DFT results

According to WC, CsRbLa2O4 (space group P-6m2) (-3% uniaxial strain along [1-100], other dimensions held) has a computed band-gap energy of 2.95 eV.
At the optB86b-vdW level, VMo3 (space group Fm-3m) shows a ΔH_f of -0.10 eV per atom.